First-principles data

monoclinic LiO4SiY (001) (P21/c), a half layer of O termination above O, from the bulk band edges
functional: r2SCAN
E_vac − E_CBM: 1.94 eV

orthorhombic Ca3MgO4 (Cmmm), vacant magnesium site
functional: r²SCAN with HSE06 band edges
PL FWHM (300 K, electron capture, initial charge -1): 0.63 eV

α-Al2O3 (R-3c), hydrogen at an interstitial site paired with substitutional titanium on the aluminum site
functional: PBE0
double donor level (2+/+) above Ev: 3.92 eV
donor level (+/0) above Ev: 4.57 eV
acceptor ionization energy (0/-): 5.95 eV
double acceptor level (-/2-) above Ev: 7.54 eV

PrCuCd (P-62m), (10-10) surface, ending in Pr over Cu
functional: r2SCAN
surface relaxation Δz of the outer Pr atoms (relative to the slab center, outward positive): -0.17 Å

tetragonal Ba2F2Te (001) (I4/mmm), a half layer of Te termination above Ba
functional: r²SCAN+rVV10
occupied surface-state energy relative to the VBM: 0.41 eV
E_CBM − ESS (lowest unoccupied surface state): 0.36 eV
isotropic surface stress f (tensile positive): -0.5 N/m

Ag2CdSnS4 (Pc), Cr on Sn's site
functional: r²SCAN+rVV10 with HSE06 band edges
PL FWHM (300 K, electron capture, initial charge +1): 0.23 eV

triclinic Mg4N4Zr (P-1), substitutional cerium on the zirconium site, Δμ at the growth limit of lowest defect ΔHf
functional: r²SCAN with HSE06 band edges
midgap formation energy: 0.30 eV

orthorhombic CdMgTe2 (Pmc21), excess electron self-trapped as a small polaron
functional: r²SCAN+rVV10
remark: no self-trapped carrier was found
polaron stabilization energy: 0.00 eV